Computed values

The Pd–vacancy pair moving on the Zr sublattice in rock-salt zirconium(III) nitride (path: the lowest for long-range travel) was studied in PBEsol (remark: not checked against measurements), where its migration energy barrier equals 2.89 eV.
diffusion of the pair of substitutional S and a vacancy on Ni sites along the coincidence interface of NiAl(110) with Ru(0001) (matched at 8:15 surface cells, rotated by 30°, Ru strained by -0.2% and -2.2%) was studied in r²SCAN (remark: this method missed its lab check; an idealized interface; a path might leave an antisite behind; a lower path may exist), where its activation energy for migration along [001] equals 3.63 eV.
Cd diffusion via vacancies in copper dialuminide (CuAl$_2$) (I4/mcm) (on Al's site, paired with a vacancy of Al) was studied in PBEsol on r²SCAN geometries (remark: not checked against measurements; an upper bound; activation energies built on it missed their lab check), where its E$_m$ along [001] equals 0.92 eV, its upper limit of the migration energy within the (110) plane equals 0.92 eV, its upper bound on the migration barrier for three-dimensional diffusion equals 1.32 eV and its highest transition-state energy among the impurity hops, referenced to the ground-state impurity–vacancy complex equals 0.96 eV.
Fe interstitial migration in niobium disilicide (NbSi$_2$) (P6$_2$22) was studied in r²SCAN (remark: not checked against measurements), where its E$_m$ along [001] equals 2.13 eV, its migration energy for three-dimensional diffusion equals 2.26 eV and its solution energy at the highest saddle point, relative to bulk Fe equals 3.94 eV.
Zn diffusion via vacancies in molybdenum monocarbide (MoC) (P$\bar{6}$m2) (on Mo's site, paired with a vacancy of Mo) was studied in optB86b-vdW on r²SCAN geometries (remark: not checked against measurements; activation energies built on it missed their lab check), where its migration barrier within the (001) plane equals 2.88 eV, its upper bound on the migration barrier for three-dimensional diffusion equals 3.63 eV and its highest transition-state energy among the impurity hops, referenced to the ground-state impurity–vacancy complex equals 1.31 eV.
Within PBEsol on r²SCAN geometries, Nb diffusion via vacancies in molybdenum hemicarbide (Mo$_2$C) (Pbcn) (on Mo's site, paired with a vacancy of Mo, axes a < c < b) (remark: not checked against measurements; activation energies built on it missed their lab check) is found to have an E$_m$ along [100] of 2.73 eV, an upper bound on the migration barrier for three-dimensional diffusion of 2.76 eV and a highest transition-state energy among the impurity hops, referenced to the ground-state impurity–vacancy complex of 2.34 eV.
Within PBEsol on r²SCAN geometries, Nb migration by the interstitial mechanism in Ti2CN (I41/amd) (an ordered alloy) (remark: not checked against measurements) is found to have an E$_m$ along [010] of 1.86 eV, a migration energy for three-dimensional diffusion of 2.47 eV, a solution energy at the highest saddle point, relative to bulk Nb of 10.84 eV, an energy cost of the true interstitial over the most stable form, where it replaces a host atom on its site of 1.31 eV and an interstitial migration energy E$_m$ along a path that never takes a substitutional site of 1.16 eV.
Within r²SCAN, Sb interstitial migration in niobium subnitride (Nb$_2$N) (P$\bar{3}$1m) (remark: not checked against measurements; a lower, disordered structure isn't counted) is found to have a migration barrier within the (001) plane of 0.99 eV, a migration energy for three-dimensional diffusion of 2.15 eV, a solution energy at the highest saddle point, relative to bulk Sb of 8.93 eV, an energy cost of the true interstitial over the most stable form, where it replaces a host atom on its site of 0.44 eV and an interstitial migration energy E$_m$ along a path that never takes a substitutional site of 0.55 eV.
Within PBEsol on r²SCAN geometries, Rh migration by the vacancy mechanism in IrAl (Pm-3m) (on Al's site, paired with a vacancy of Al) (remark: not checked against measurements; an upper bound; activation energies built on it missed their lab check) is found to have a migration energy for three-dimensional diffusion of 2.18 eV and a highest transition-state energy among the impurity hops, referenced to the ground-state impurity–vacancy complex of 1.55 eV.
Within r²SCAN, the Sb–vacancy pair moving on the Si sublattice in 3C-carborundum (path: the lowest for long-range travel, charge 0) (remark: not checked against measurements) is found to have a migration energy barrier of 4.57 eV, a migration volume ΔV$_m$ = ∂E$_m$/∂P of 11.4 Å3, a strain derivative of the migration barrier for biaxial strain in the (001) plane (tensile positive), minimum over orientations of -325 meV/%, a biaxial strain sensitivity of the activation energy for migration, (001) plane, tension positive, signed maximum over orientations of -34 meV/%, a minimum strain derivative of the migration barrier over orientations, uniaxial stress along [110] (tensile strain positive) of -176 meV/% and a highest change in migration barrier per unit tensile strain over all orientations, uniaxial stress along [110] of 52 meV/%.
Cd migration by the vacancy mechanism in CoSi2 (Fm-3m) (on Si's site, paired with a vacancy of Si) was studied in PBEsol on r²SCAN geometries (remark: not checked against measurements; a structure wasn't relaxed in its final electronic state; activation energies built on it missed their lab check), where its migration energy for three-dimensional diffusion equals 1.62 eV and its highest transition-state energy among the impurity hops, referenced to the ground-state impurity–vacancy complex equals 1.61 eV.
Within optB86b-vdW on r²SCAN geometries, Sn diffusion via vacancies in zirconium boride (ZrB$_2$) (P6/mmm) (on Zr's site, paired with a vacancy of Zr) (remark: not checked against measurements; activation energies built on it missed their lab check) is found to have a migration barrier within the (001) plane of 5.09 eV, an upper bound on the migration barrier for three-dimensional diffusion of 8.57 eV and a highest transition-state energy among the impurity hops, referenced to the ground-state impurity–vacancy complex of 0.74 eV.
Cd diffusion via vacancies in tungsten silicide (WSi$_2$) (I4/mmm) (on Si's site, paired with a vacancy of Si) was studied in PBEsol on r²SCAN geometries (remark: not checked against measurements; activation energies built on it missed their lab check), where its migration barrier within the (001) plane equals 0.81 eV, its upper bound on the migration barrier for three-dimensional diffusion equals 1.58 eV and its highest transition-state energy among the impurity hops, referenced to the ground-state impurity–vacancy complex equals 0.51 eV.
Within r²SCAN, Sb migration by the vacancy mechanism in Ir (Fm-3m) (on Ir's site, paired with a vacancy of Ir) (remark: not checked against measurements) is found to have a migration energy for three-dimensional diffusion of 2.70 eV, a highest transition-state energy among the impurity hops, referenced to the ground-state impurity–vacancy complex of 0.79 eV and an impurity–vacancy binding energy (positive if attractive) of 0.62 eV.
Within optB86b-vdW on r²SCAN geometries, vacancy-mediated Si self-diffusion in iridium monosilicide (IrSi) (Pnma) (self-diffusion, axes b < a < c) (remark: not checked against measurements; activation energies built on it missed their lab check) is found to have an E$_m$ along [010] of 1.14 eV and an upper bound on the migration barrier for three-dimensional diffusion of 1.45 eV.
diffusion of the pair of substitutional Si and a vacancy on Ni sites along the Σ5 (310)[001] symmetric tilt grain boundary in CsCl-type NiAl was studied in r²SCAN (remark: not checked against measurements; a lower path may exist), where its activation energy for migration along [001] equals 0.99 eV.
The Rh–vacancy pair moving on the N sublattice in AlTiN$_2$ (I4$_1$/amd) (an ordered alloy) was studied in r²SCAN (remark: not checked against measurements; activation energies built on it missed their lab check), where its migration energy for three-dimensional diffusion equals 3.89 eV and its highest transition-state energy among the impurity hops, referenced to the ground-state impurity–vacancy complex equals 1.06 eV.
Bi diffusion via vacancies in Al$_3$Ru$_2$ (I4/mmm) (starting from Bi on Ru's site and a vacancy of Ru, whose lowest pair has Bi moved to Al's site) was studied in RPBE on r²SCAN geometries (remark: not checked against measurements; an upper bound; activation energies built on it missed their lab check), where its migration barrier within the (001) plane equals 3.25 eV, its upper bound on the migration barrier for three-dimensional diffusion equals 6.79 eV and its highest transition-state energy among the impurity hops, referenced to the ground-state impurity–vacancy complex equals 1.88 eV.
W diffusion via vacancies in titanium trialuminide (TiAl$_3$) (I4/mmm) (starting from W on Al's site and a vacancy of Al, whose lowest pair has W moved to Ti's site) was studied in RPBE on r²SCAN geometries (remark: not checked against measurements; a lower, disordered structure isn't counted; an upper bound; activation energies built on it missed their lab check), where its migration barrier within the (001) plane equals 1.40 eV, its upper bound on the migration barrier for three-dimensional diffusion equals 2.03 eV and its highest transition-state energy among the impurity hops, referenced to the ground-state impurity–vacancy complex equals 1.37 eV.
Ni migration by the vacancy mechanism in wurtzite BeO (P63mc) (path: the lowest for long-range travel within one plane, on Be's site, paired with a vacancy of Be, charge -2) was studied in HSE06 (remark: not checked against measurements), where its migration energy barrier equals 1.83 eV.
Within PBEsol, diffusion of the pair of substitutional S and a vacancy on Si sites along the Σ5 (310)[001] symmetric tilt grain boundary in fluorite NiSi2 (remark: not checked against measurements; a lower path may exist) is found to have an activation energy for migration along [001] of 1.56 eV, an activation energy for migration along [1$\bar{3}$0] of 1.99 eV, a lowest-direction migration energy relative to bulk of 0.16 eV and a migration barrier in the easiest direction minus the bulk's, plus the segregation energy of -0.78 eV.
Within r²SCAN, Ag interstitial migration in tantalum diboride (TaB$_2$) (P6/mmm) (remark: not checked against measurements; the ideal crystal is unstable in this method) is found to have a migration barrier within the (001) plane of 3.54 eV, an upper bound on the migration barrier for three-dimensional diffusion of 4.53 eV, a solution energy at the highest saddle point, relative to bulk Ag of 13.08 eV, an energy cost of the true interstitial over the most stable form, where it replaces a host atom on its site of 4.38 eV and an interstitial migration energy E$_m$ along a path that never takes a substitutional site of 0.15 eV.
diffusion of the Ge interstitial or interstitialcy along the Σ13 (510)[001] symmetric tilt grain boundary in diamond-cubic Si (charge 0) was studied in HSE06 (remark: not checked against measurements), where its activation energy for migration along [001] equals 0.94 eV, its activation energy for migration along [1$\bar{5}$0] equals 1.12 eV, its lowest-direction migration energy relative to bulk equals 0.26 eV and its migration barrier in the easiest direction minus the bulk's, plus the segregation energy equals -1.62 eV.
Pt diffusion via vacancies in zirconium disilicide (ZrSi$_2$) (Cmcm) (on Zr's site, paired with a vacancy of Zr, axes c < a < b) was studied in r²SCAN (remark: not checked against measurements; activation energies built on it missed their lab check), where its E$_m$ along [100] equals 3.55 eV, its upper limit of the migration energy within the (010) plane equals 4.01 eV, its upper bound on the migration barrier for three-dimensional diffusion equals 5.15 eV and its highest transition-state energy among the impurity hops, referenced to the ground-state impurity–vacancy complex equals 3.55 eV.